Calculations on CHCOH adsorbed on Rh(100) with r2SCAN+rVV10//rev-vdW-DF2 (remark: the same calculation in rev-vdW-DF2 missed its lab check) yield an energy of adsorption (negative = exothermic) of -4.36 eV and a formation energy referenced to gas-phase CH<sub>4</sub>, H<sub>2</sub>O and H<sub>2</sub> of 1.63 eV.
With r2SCAN+rVV10//rev-vdW-DF2, we obtain for SiH<sub>2</sub>I<sub>2</sub>(ads) on Mo<sub>3</sub>Si(110) (Si-term., 3.0 CO/nm² preadsorbed) (slab area 1.35 × 10⁻¹⁴ cm² per cell) (remark: the same calculation in rev-vdW-DF2 missed its lab check on clean surfaces; it may split as it lands) an energy of adsorption (negative = exothermic) of -1.89 eV.
Calculations on NO adsorbed on Ru(0001) precovered with 1.3 hfac per nm² (1.59 nm² cell, hfac: hexafluoroacetylacetonate) with RPBE//rev-vdW-DF2 (remark: the same calculation in rev-vdW-DF2 missed its lab check on clean surfaces) yield an energy of adsorption (negative = exothermic) of -2.21 eV.
With RPBE//rev-vdW-DF2, we obtain for the SiH<sub>2</sub>Cl<sub>2</sub> adsorbate on the silicon-terminated (10-12) face of NbSi<sub>2</sub> already covered by 13.7 additional silicon atoms per square nanometer (slab area 1.53 × 10⁻¹⁴ cm² per cell) (remark: the same calculation in rev-vdW-DF2 missed its lab check on clean surfaces; the layer has a lower arrangement that the search missed) an energy of adsorption (negative = exothermic) of 0.22 eV.
Calculations on AlH<sub>2</sub>I adsorbed on Al/Cu-terminated θ-CuAl<sub>2</sub> (101) slab with optB88-vdW//rev-vdW-DF2 (remark: the same calculation in rev-vdW-DF2 missed its lab check) yield an energy of adsorption (negative = exothermic) of -1.59 eV and a formation energy w.r.t. Al(s) + HI(g) + H<sub>2</sub>(g) of -1.83 eV.
Calculations on NO on a Ge(100)-(2×1) slab whose dimer atoms each carry one Cl (undissociated, 0.78 molecules/nm²) with RPBE-D3//r2SCAN+rVV10 (remark: not checked against measurements; at best metastable, as a reacted form is lower in r2SCAN+rVV10) yield an adsorption energy, defined as E(adsorbate/surface) − E(surface) − E(free adsorbate) of 0.02 eV.
Calculations on SiH3Cl adsorbed on Si-terminated MnP-type RhSi(011) (axes b < a < c) precovered with 4.4 PF3 per nm² (1.58 nm² cell) with rev-vdW-DF2 (remark: this method missed its lab check on clean surfaces; an adsorbed state may be short-lived) yield an energy of adsorption (negative = exothermic) of -0.28 eV.
Calculations on octafluorocyclobutane adsorbed on Si(111), with one Cl on each top Si atom (undissociated, 0.87 molecules/nm²) with rev-vdW-DF2//r2SCAN+rVV10 (remark: not checked against measurements) yield an adsorption energy, defined as E(adsorbate/surface) − E(surface) − E(free adsorbate) of -0.21 eV.
Calculations on acetylacetone (enol) adsorbed on GaAs(110), with one OH on each top Ga and one H on each top As (undissociated, 0.74 molecules/nm²) with ωB97M-V//r2SCAN+rVV10 (remark: not checked against measurements; the surface is metastable, as it has a lower form) yield an adsorption energy, defined as E(adsorbate/surface) − E(surface) − E(free adsorbate) of -0.82 eV.
With RPBE//rev-vdW-DF2, we obtain for Al(CH<sub>3</sub>)<sub>3</sub> on Al<sub>3</sub>Ti(110) with Al termination and an Cl precoverage of 10.0 per nm² (slab area 1.4 × 10⁻¹⁴ cm² per cell) (remark: the same calculation in rev-vdW-DF2 missed its lab check on clean surfaces; the surface itself rearranges; the layer has a lower arrangement that the search missed; may include a further rebuilding of the surface) an energy of adsorption (negative = exothermic) of 0.19 eV.
With optB88-vdW//rev-vdW-DF2, we obtain for Al(CH<sub>3</sub>)<sub>2</sub>Cl(ads) on Al<sub>3</sub>Ta(110) (Al-term., 8.6 CH<sub>3</sub>O/nm² preadsorbed) (slab area 1.4 × 10⁻¹⁴ cm² per cell) (remark: the same calculation in rev-vdW-DF2 missed its lab check on clean surfaces; an adsorbed state may be short-lived; the layer has a lower arrangement that the search missed) an energy of adsorption (negative = exothermic) of -0.63 eV.
Calculations on CoCp2 adsorbed on Si0.5Ge0.5(100), with OH on each dimer's Si and H on its Ge, on alternate sides of the row (undissociated, 0.82 molecules/nm²) with RPBE-D3//r2SCAN+rVV10 (remark: not checked against measurements; one random arrangement of the alloy) yield an adsorption energy, defined as E(adsorbate/surface) − E(surface) − E(free adsorbate) of -0.71 eV.
Calculations on Cr(CO)<sub>6</sub> adsorbed at the bare (-111) face of monoclinic HfO<sub>2</sub> (undissociated, 0.76 molecules/nm²) with HSE06-D3//r2SCAN+rVV10 (remark: not checked against measurements) yield an adsorption energy, defined as E(adsorbate/surface) − E(surface) − E(free adsorbate) of -1.58 eV.
With r2SCAN+rVV10, we obtain for Hf(NMe2)4 adsorbed on GaN(0001), with three F for every four top Ga atoms (undissociated, 0.95 molecules/nm²) (remark: not checked against measurements; partly dissociated, with a bond stretched by over 18%; the slab has an unscreened polarization field; a bond of the surface opens) an adsorption energy, defined as E(adsorbate/surface) − E(surface) − E(free adsorbate) of -5.23 eV.
Calculations on Si<sub>2</sub>Cl<sub>6</sub> on the fluorinated β-Ga<sub>2</sub>O<sub>3</sub>(010) surface carrying 2.9 terminal and 8.7 bridging F atoms per nm² (undissociated, 0.73 molecules/nm²) with rev-vdW-DF2//r2SCAN+rVV10 (remark: not checked against measurements; the surface is metastable, as it has a lower form) yield an adsorption energy, defined as E(adsorbate/surface) − E(surface) − E(free adsorbate) of -0.75 eV.
Calculations on CF3C(OH)=CHC(O)CF3 adsorbed on the bare MgO(100) surface (undissociated, 0.71 molecules/nm²) with ωB97M-V//r2SCAN+rVV10 (remark: not checked against measurements; at best metastable, as a reacted form is lower in r2SCAN+rVV10; a bond of the surface opens) yield an adsorption energy, defined as E(adsorbate/surface) − E(surface) − E(free adsorbate) of -1.43 eV.
Calculations on SiHCl3 adsorbed on Co/Si-terminated CoSi(100) precovered with 13.7 Si per nm² (1.17 nm² cell) with r2SCAN+rVV10//rev-vdW-DF2 (remark: the same calculation in rev-vdW-DF2 missed its lab check on clean surfaces; the slab's lower magnetic state isn't used) yield an energy of adsorption (negative = exothermic) of -0.44 eV.
Calculations on EtCpH adsorbed on Al-terminated Ni2Al3(10-11) (EtCpH: 1-ethylcyclopentadiene) with optB88-vdW//rev-vdW-DF2 (remark: the same calculation in rev-vdW-DF2 missed its lab check) yield an energy of adsorption (negative = exothermic) of -2.05 eV and an energy of formation from CH<sub>4</sub>(g) and H<sub>2</sub>(g) of 5.03 eV.
With RPBE-D3//r2SCAN+rVV10, we obtain for W(NtBu)2(NMe2)2 adsorbed on amorphous Al2O3 with 7.2 F per nm² (undissociated, 0.45 molecules/nm²) (remark: not checked against measurements; one small patch, and a learned potential made the glass; the surface is metastable, as it has a lower form) an adsorption energy, defined as E(adsorbate/surface) − E(surface) − E(free adsorbate) of -1.99 eV.
With rev-vdW-DF2, we obtain for MeCpPtMe3 adsorbed on clean W(110) (undissociated, 0.88 molecules/nm²) (remark: the same calculation in r2SCAN+rVV10 missed its lab check; partly dissociated, with a bond stretched by over 18%; at best metastable, as a reacted form is lower in r2SCAN+rVV10) an adsorption energy, defined as E(adsorbate/surface) − E(surface) − E(free adsorbate) of -4.07 eV.
With rev-vdW-DF2//r2SCAN+rVV10, we obtain for H<sub>2</sub>O<sub>2</sub>/bixbyite-Y<sub>2</sub>O<sub>3</sub>(111) (clean surface) (undissociated, 0.52 molecules/nm²) (remark: at best metastable, as a reacted form is lower in r2SCAN+rVV10) an adsorption energy, defined as E(adsorbate/surface) − E(surface) − E(free adsorbate) of -1.25 eV.
Calculations on SiH<sub>2</sub>Cl<sub>2</sub> adsorbed on InP(100)-(2×2), ending in P dimers with one H each (undissociated, 0.72 molecules/nm²) with HSE06-D3//r2SCAN+rVV10 (remark: not checked against measurements; at best metastable, as a reacted form is lower in r2SCAN+rVV10) yield an adsorption energy, defined as E(adsorbate/surface) − E(surface) − E(free adsorbate) of -0.65 eV.
With HSE06-D3//r2SCAN+rVV10, we obtain for octafluorocyclobutane adsorbed on bare β-Si3N4(0001) (undissociated, 0.67 molecules/nm²) (remark: not checked against measurements; the surface is metastable, as it has a lower form; at best metastable, as a reacted form is lower in r2SCAN+rVV10) an adsorption energy, defined as E(adsorbate/surface) − E(surface) − E(free adsorbate) of -0.51 eV.
Calculations on HfCp(NMe2)3 adsorbed on fluorinated bixbyite In2O3(111), with 3.4 bridging F per nm² (undissociated, 0.56 molecules/nm²) with RPBE-D3//r2SCAN+rVV10 (remark: not checked against measurements; a bond of the surface opens) yield an adsorption energy, defined as E(adsorbate/surface) − E(surface) − E(free adsorbate) of -1.80 eV.